Calculated properties

NpCuSbO [P4/nmm], +3.6% shear strain between [110] and [001]
functional: WC
net magnetic moment: 0.8 μB/atom

intermetallic Co4Fe2PtNi3 [P4mm]
functional: GGA-PBEsol
net magnetic moment: 1.4 μB/atom

cadmium titanium vanadium oxide CdTiVO4 [Cm], with the lattice vectors of MnTiVO4
functional: EV93
net magnetic moment: 0.3 μB/atom

Fe6Cu3PdIr2 [P4/mmm]
functional: GGA-PBEsol
net magnetic moment: 1.3 μB/atom

intermetallic FeNiCu2 [I-4m2]
functional: GGA-PBEsol
net magnetic moment: 0.8 μB/atom

ClCrO, 2D form, uniaxial strain of +0.5% in the sheet plane, transverse to the shortest primitive vector
functional: GGA-PBEsol
net magnetic moment: 1.0 μB/atom

MnCu14Sn [P4/mmm]
functional: PBEsol+SOC
net magnetic moment: 0.3 μB/atom

CoMn [P4/mmm]
functional: rMS-RPBEl
net magnetic moment: 0.0 μB/atom

cubic perovskite NiO3Sm, initialized in Pm-3m symmetry
functional: rVV10+U+SOC
net magnetic moment: 1.2 μB/atom

intermetallic Fe7Pt2Co5 [P4/mmm]
functional: GGA-PBEsol
net magnetic moment: 2.0 μB/atom

yttrium manganese sulfide Y2MnS4 [Fd-3m], +2% [001] uniaxial strain
functional: GGA-PBEsol
net magnetic moment: 0.7 μB/atom

cobalt nickel nitride Co4Ni4N [I4/mmm], +2.4% [001] uniaxial strain
functional: r2SCAN meta-GGA
net magnetic moment: 1.0 μB/atom

CoNiCu6 [Cmmm]
functional: r2SCAN meta-GGA
net magnetic moment: 0.2 μB/atom

intermetallic CoNi2Pd2Cu3 [P4mm]
functional: r²SCAN-L
net magnetic moment: 0.4 μB/atom

neptunium gold germanide NpAu2Ge2 [I4/mmm]
functional: PBEsol+SOC
remark: not the ground state
net magnetic moment: 0.7 μB/atom

scandium manganese silicide ScMnSi [Pnma]
functional: r2SCAN meta-GGA
net magnetic moment: 0.0 μB/atom

intermetallic MnPd4 [P-1], [010] axis strained by +1%, remaining dimensions unchanged
functional: r2SCAN meta-GGA
net magnetic moment: 0.0 μB/atom

nickel oxide NiO, 2D form
functional: GGA-PBEsol
net magnetic moment: 0.5 μB/atom

MnFe2Pt2Ni5 [P4/mmm], +1% uniaxial strain along [100], other dimensions held
functional: GGA-PBEsol
net magnetic moment: 1.2 μB/atom

titanium vanadium tin sulfide TiVSn2S8 [P2/m], +2% (001) biaxial strain
functional: HSE06+D3(BJ)
net magnetic moment: 0.1 μB/atom

MnCdNi2 [I4/mmm], on the lattice of MnCdAl2
functional: HSE06 hybrid DFT
net magnetic moment: 0.0 μB/atom

intermetallic MnCo2Al2Ga2 [P4mm]
functional: r2SCAN meta-GGA
remark: doubtful
net magnetic moment: 0.3 μB/atom

cobalt aluminum silicide Co6Al5Si [Cmmm]
functional: HSEsol
net magnetic moment: 0.2 μB/atom

manganese cadmium germanide Mn3CdGe2 [P6/mmm]
functional: r2SCAN meta-GGA
net magnetic moment: 1.5 μB/atom

intermetallic ScFe5 [P6/mmm], [1-100], [11-20] shear strain component = +3%
functional: r2SCAN meta-GGA
net magnetic moment: 2.0 μB/atom

vanadium oxide VO2 [Pnma]
functional: revTPSS
net magnetic moment: 0.3 μB/atom

wolframite NiO4W, AFM ↑↓↑↓
functional: r2SCAN meta-GGA
net magnetic moment: 0.0 μB/atom

manganese iron silicide MnFe2Si [Pm-3m]
functional: r2SCAN meta-GGA
remark: not the ground state; doubtful
net magnetic moment: 0.8 μB/atom
experimental value: MnFe2Si (L2_1, Fm-3m): saturation moment per atom 0.6 μB (5 K, bulk, prepared at 900 C)

iron silicide Fe5Si [P-3m1], -0.5% (0001) biaxial strain
functional: GGA-PBEsol
net magnetic moment: 1.6 μB/atom

intermetallic MoAg2 [Immm]
functional: r²SCAN+D3(BJ)
remark: doubtful
net magnetic moment: 0.4 μB/atom

hafnium tantalum titanium oxide HfTa2TiO8 [P2/m], pressure: 7.5 GPa
functional: PBEsol+SOC
net magnetic moment: 0.1 μB/atom

intermetallic Co3Ru4Cu5 [P3m1]
functional: r2SCAN meta-GGA
net magnetic moment: 0.5 μB/atom